DFT results

We ran r2SCAN on the (100) surface of Ba4Sr2Ca3 (C2/m) (9.4 Å film) and found that its work function φ is 2.28 eV.
When the (101) surface of Pd3Al (I4/mcm) (4.4 Å film) is calculated with r2SCAN+SOC, the work function φ is 4.95 eV.
When the (001) surface of C54 TiGe2 (Fddd) (10.9 Å film) is calculated with r2SCAN+rVV10, the work function φ is 4.17 eV.
We ran HSE06 on the (0001) rhombohedral Mg₄IrCu₂ surface (No. 166) (7.0 Å film) and found that its work function φ is 3.32 eV.
We ran SG4 on a (100) film of YScGa (about 8 Å thick (on the ordered crystal's own axes), with Al for the outermost Ga) and found that its work function φ is 4.00 eV.
We ran r2SCAN on the (100) tetragonal ZrTaSi surface (No. 129) (7.6 Å film) and found that its work function φ is 4.02 eV.
We ran r2SCAN on the (110) tetragonal Au₃Ag₂ surface (No. 83) (18.0 Å film) and found that its work function φ is 4.52 eV.
When the (112̄0) hexagonal Mg₂CuAl surface (No. 194) (10.9 Å film) is calculated with vdW-DF, the work function φ is 3.63 eV.
We ran HSEsol on the (100) tetragonal Ag₇Al surface (No. 139) (10.1 Å film) and found that its work function φ is 4.27 eV.
When the (101̄0) hexagonal Sc₆IrSb₂ surface (No. 189) (6.6 Å film) is calculated with PBEsol, the work function φ is 3.32 eV.
We ran r2SCAN+D3(BJ) on a sheet of Hf3Te2 (I4/mmm) (2 layers) and found that its work function φ is 4.02 eV.
We ran HSE06 on the (100) tetragonal Fe₂Co₂Ni surface (No. 107) (4.9 Å film) (remark: doubtful: the run may have ended in a false, metastable or unconverged electronic or spin state) and found that its work function φ is 4.19 eV.
When the (112̄0) trigonal BaSrAg₂Zn₂ surface (No. 164) (4.6 Å film) is calculated with r2SCAN, the work function φ is 3.26 eV.
When the (100) tetragonal BaPdP surface (No. 109) (4.4 Å film) is calculated with r2SCAN, the work function φ is 1.92 eV.
We ran r2SCAN on the (100) surface of MoNi2Si2 (P4/mbm) (16.8 Å film) and found that its work function φ is 5.19 eV.
We ran r2SCAN on the (100) orthorhombic WMo₂Ge₆ surface (No. 69) (4.7 Å film) and found that its work function φ is 4.58 eV.
We ran r2SCAN on the (101) tetragonal ZrAu surface (No. 123) (9.8 Å film) and found that its work function φ is 4.18 eV.
When the (110) cubic LaYRuPd surface (No. 216) (4.9 Å film) is calculated with PBEsol, the work function φ is 3.12 eV.
We ran PBEsol on a film with its surfaces parallel to the (010) planes of Ba₂YS₃ (about 13 Å thick (on the ordered crystal's own axes), with Te for the outermost S) and found that its work function φ is 3.42 eV.
We ran r2SCAN on a film with its surfaces parallel to the (100) planes of LaTaGe (about 8 Å thick (on the ordered crystal's own axes), with Ce for the outermost La) and found that its work function φ is 3.46 eV.
When the (010) orthorhombic TaNbMnB₄ surface (No. 44) (8.0 Å film) is calculated with HSE06 (remark: doubtful), the work function φ is 4.73 eV.
When the (100) tetragonal HfTiZnGa surface (No. 119) (8.2 Å film) is calculated with TM, the work function φ is 4.05 eV.
We ran rev-vdW-DF2 on a 2D form of tetragonal Sr₂FeO₃Br (No. 129) (2 layers) and found that its work function φ is 5.13 eV.
When a film with its surfaces parallel to the (001) planes of Sc₃GeS₂ (about 11 Å thick ({110} on the underlying cubic axes), with Ga for the outermost Sc) is calculated with LDA, the work function φ is 5.18 eV.